DFT results

| crystal | space group | system | method | remark | result |
|---|---|---|---|---|---|
| monoclinic As2Se3 | - | Au(As) defect, Wyckoff position 4e, coordinated by 3 Se at 2.43 Å on average | DFT-HSE06 | a further charge may be stable | maximum stable charge state 2 e; lowest stable charge state -2 e |
| symmetric Σ5 [001] tilt grain boundary on the (210) plane of CsCl-type NiAl containing Co in place of Ni | - | number of solute atoms per unit GB area = 5.45 nm⁻² | LDA + Landauer transport | the same calculation in r2SCAN missed its lab check on pure metals' clean boundaries; the solute hardly binds there; the solute's site lies off the boundary plane; what a magnetic solute adds depends strongly on the functional; the functionals differ on the solute's moment; may not be converged; its magnetic state is unsure | impurity-induced excess boundary resistance (resistance × area) 0.215 fΩ m²; specific resistance 0.988 fΩ m²; average probability of electron reflection 50.3 %; Landauer conductance per unit area 0.5089 ×10¹⁵ S/m² |
| a regular Si-O bond near the interface of HfO2/SiO2 on Si0.75Ge0.25(001) strained to Si | - | 1.7 Å into the amorphous SiO2 from interface 1, the upper (001) face of Si0.75Ge0.25 against SiO2, total charge 0, reaction: among the atoms of Si-O + H2O, a step that breaks Hf-O and O-H and forms O-H and Si-O | DFT-r2SCAN | one path at one site in one model; an end point may not be fully relaxed; not checked against measurements | energy difference between final and initial states, E_f − Ei 2.39 eV |
| NH2NH* on CH2CHCHCH2-precovered Mo(110), 1.8 CH2CHCHCH2 nm⁻² | - | surface cell area 1.12 nm² | rev-vdW-DF2 | this method missed its lab check on clean surfaces; the layer has a lower arrangement that the search missed | formation energy relative to NH3(g) and H2(g) -0.04 eV; E_ads − E_ads(clean surface), positive if weaker 0.34 eV |
| gas-phase adduct of RhCl(PF3) with CH3OH preceding oxidative addition to form RhH(CH3O)Cl(PF3) | - | on the triplet surface | r2SCAN-D4//ωB97X-D3(BJ) | not checked against measurements | H_rel (298 K, separated reactants as zero) -75.1 kJ/mol |
| hexagonal GeO2 | - | Y(Ge)-F(O) complex, charge -1, spin 1/2, about C1 symmetry, nucleus: O with 2 Ge at 1.73 to 1.78 Å, 1.78 Å from the atom with the most spin | PBEsol on HSE06 geometries | this charge is never the stable one | isotropic ¹⁷O hyperfine constant A_iso -63.0 MHz; anisotropic ¹⁷O hyperfine coupling constant b (A∥ = a + 2b) -8.01 MHz; CQ(¹⁷O) -7.37 MHz; atomic spin population (Voronoi partitioning) 0.055 electrons |
| wurtzite AlN | - | V(N)-Zn(Al) complex, charge +1, spin 1/2, about Cs symmetry, nucleus: Zn with 3 N at 1.95 to 1.97 Å, part of the defect, 3.38 Å from the atom with the most spin | DFT-HSE06 | the isotropic part lacks core polarization | a_iso(⁶⁷Zn) 0.36 MHz; ⁶⁷Zn dipolar hyperfine coupling T (A∥ = a_iso + 2T) 4.85 MHz |
| BP (space group F-43m) doped with O to 2.7×10²¹ cm⁻³ (6.25% substitution of P) | - | ordered doping, neutral 3m-symmetry centers, lattice parameters constrained to undoped r2SCAN values, excluding spin-orbit coupling | TASK on r2SCAN geometries | not checked against measurements | shift upon doping of the lowest component of the split minority-spin CBM -0.076 eV; spectral weight of the lowest minority-spin CBM-derived level 67 %; shift due to doping of the second-lowest minority-spin level arising from the splitting of the conduction band minimum (CBM) 0.659 eV; CBM spectral weight in the second lowest of its split levels (minority spin) 26 % |
| bare (0001)-oriented Ru | - | band of the umbrella of CH3 bonded to Si (one mode per cell) at the reacting site before the step SiMe3* → SiMe2* + Me* (earlier: SiMe3(NMe2) dissociates at its bond to NMe2), cell area 1.0 nm² | rev-vdW-DF2 | not checked against measurements | infrared band strength per cell for out-of-plane polarisation 1.2 km/mol |
| amorphous GaZnO_x (Ga/Zn = 1/1) | - | Zn atom (with a share of the trapped electrons; neighbours O at 1.93 and 2.16 Å; nearest metal Zn at 2.41 Å; 1.53 Å from the defect) at an O vacancy with one H 2.2 Å away (charge -1; as H on metal; the missing O was bonded to 1 Ga and 3 Zn; the metals nearest to the vacant site are Zn at 1.5 Å, Zn at 1.9 Å, Zn at 2.1 Å, Ga at 2.3 Å and Ga at 3.4 Å) | DFT-r2SCAN | not checked against measurements; a learned potential made the glass; the structure isn't a minimum in HSE06; metals trap two of the electrons; without the cell's charged background, about 0.2 eV higher per unit of positive charge; with the core hole its sign may differ | initial-state Zn 1s binding energy relative to the average for zinc in the defect-free film 0.85 eV; initial-state Zn 1s core-level binding energy shift relative to the same atom in the defect-free structure 0.69 eV |
| reaction ScCp3* → Sc(cyclo[CCHCHCHCH])Cp2* + H* on Al/Sc-terminated Al3Sc(111) precovered with 10.3 Sc per nm² | - | surface cell area 2.03 nm² | RPBE//rev-vdW-DF2 | an adsorbed state may be short-lived; it may split as it lands; the barrier may be far too high, as the top wasn't joined to the reactant; no saddle, as the path falls straight to the products; further bonds break past the saddle | activation energy along the proposed path, from the adsorbed reactant 0.05 eV |
| aqueous-phase ligand exchange between [Zr(OH)4(H2O)2] and C6H6O yielding [Zr(C6H5O)(OH)3(H2O)2] + H2O | - | ligand, in any protonation state: phenolate | r2SCAN-D4/SMD//B3LYP-D4 with no outer waters | not checked against measurements, and ωB97M-V/SMD's mean absolute error on binding constants is 9.3 log units | log K at 25 °C 2.4 |
| Ti2CN | I41/amd, #141 | vacancy-mediated sodium diffusion, ordered compound, not a random alloy, X_Ti–V_Ti pair (X = migrating atom) | optB86b-vdW on r2SCAN geometries | not checked against measurements; activation energies built on it missed their lab check | Em (3D) 4.17 eV; highest saddle-point energy for solute jumps, relative to the most stable solute–vacancy pair 3.11 eV |
| zinc-blende GaP | - | H(i)-Te(P) complex, charge +1, spin 1/2, about Cs symmetry, nucleus: P with 4 Ga at 2.36 to 2.37 Å, 2.36 Å from the atom with the most spin, mean of 2 alike | DD-PBE0 on HSE06 geometries | this charge is never the stable one | atomic spin population (Voronoi partitioning) 0.039 electrons |
| rhombohedral AlLaO3 | - | V(La)-N(O) complex, lowest-energy configuration for each charge state | DFT-r2SCAN | its two charges lie on unlike sites or axes; not checked against measurements | E(2+/1+) - E_VBM 0.58 eV |
| cubic BN | - | Zr(B) defect, charge-neutral, 1 unpaired spin | r2SCAN + T-matrix and Boltzmann transport | this method missed its lab check; leaves out scattering by the defect's spin or reorientation; the force constants are rough | κph (T = 300 K, n_def = 1 × 10¹⁷ cm⁻³) 807 W/(m·K); phonon thermal conductivity at 300 K and a defect density of 1 × 10¹⁸ cm⁻³ 767 W/(m·K); 300 K lattice thermal conductivity at a defect density of 1E19 cm-3 593 W/(m·K); kph (300 K, defect conc. 1e20 cm⁻³) 244 W/(m·K); κL at 300 K with 1 × 10²¹ defects/cm³ 55.9 W/(m·K) |
| the gas-phase dissociation Ti(OMe)4(AsH3) → Ti(OMe)4 + AsH3 | - | - | B2GP-PLYP-D3(BJ)//ωB97X-D3(BJ) | not checked against measurements | 0 K bond dissociation energy 0.16 eV |
| CuAu-ordered AlGaAs2 | P-4m2, #115 | Fe(i) defect, ordered phase of the alloy | r2SCAN with HSE06 band edges | a lower state may be missing; less sure for a partly filled d or f shell | E(1+/0) - E_VBM 1.16 eV; donor ionization energy (1+/0) 0.69 eV |
| (2×1) Si0.5Ge0.5(100) with one chlorine atom chemisorbed on each atom of the surface dimers | - | etch step (*Ge)(*Si)GeCl2 + H(g) → (*Ge)GeHCl2 + *Si• (H• breaking the Ge-Si back bond, from the Ge side; once the site has reacted with 1 Cl2), at a site with one Ge that starts bonded to Cl at 2.18, Cl at 2.27, Si at 2.44 and Ge at 2.52 Å, whose 2.44 Å bond breaks, 1.22 nm² cell | transition-state theory on rev-vdW-DF2//r2SCAN+rVV10 | r2SCAN+rVV10 missed its lab check on barriers; a lower path may exist; for an etchant aimed at that atom, though a free one may go elsewhere; includes the strain of a crowded layer; one random arrangement of the alloy; semilocal DFT tends to lower or remove radicals' barriers | common logarithm of the rate in s⁻¹ per empty site for crossing the barrier from the gas at 1 Torr and 25 °C 5.2; common logarithm of the rate in s⁻¹ per empty site for crossing the barrier from the gas at 1 Torr and 250 °C 5.3; common logarithm of the rate in s⁻¹ per empty site for crossing the barrier from the gas at 1 Torr and 600 °C 5.4 |
| fluorinated m-ZrO2(-111) with 18.0 F/nm² | - | ligand transfer F* + AlCl(CH3)2 → Cl* + AlF(CH3)2, which hands Cl to a top Zr atom (originally bonded to 5 F and 3 O; already with 2 Cl in place of as many F), 1.33 nm² surface cell | rev-vdW-DF2//r2SCAN+rVV10 | not checked against measurements; the starting surface has a lower form; the surface is metastable, as it has a lower form | energy of the most stable bound configuration located relative to reactants at infinite separation -1.46 eV |
| diffusion of the interstitial N in bulk fluorite NiSi2 | - | - | RPBE | not checked against measurements | migration energy barrier 0.33 eV |
| the aqueous oxidation of the Si-H bond of SiH(GeH3)2-H (a cluster model of SiGe) by H2SO5 | - | 3 further explicit waters, etchant at 1 mol/L, its parts already together, one-step oxidation | PBE0-D3(BJ)/SMD//B3LYP-D4 | this method missed its lab check; B3LYP-D4 and ωB97M-V disagree, so the saddle may be misplaced | Gibbs energy of activation at 25 °C taken as the largest increase from the reactants or any preceding minimum 101.2 kJ/mol; common logarithm of the transition-state theory (TST) rate per bond per second with 1 molar pre-associated etchant at 25 °C -4.9 |
| zinc blende GaN co-doped with 37.5% Mg and 12.5% W on the cation sites | - | zero stress, one Ga24Mg18W6N48 special quasirandom structure (SQS) | r2SCAN+rVV10 | - | ECN of Ga 3.7; average bond length of Ga 1.940 Å; ECN of Mg 3.8; average bond length of Mg 2.059 Å; ECN of W 3.9; average bond length of W 1.867 Å |
| Ga dangling bond with three N back-bonds plus an added Cl atom near the interface between SiO2 and the polar faces of GaN | - | 0.6 Å deep in GaN, interface 1, Ga-face (0001) GaN/SiO2 | DFT-HSE06 | one site in one model; one charge is only metastable; a lower structure may be missing; the passivant doesn't stay bonded at the defect; the defect moves or rebonds away from this site; this method missed its lab check | 0/-1 CTL relative to the GaN VBM 3.53 eV |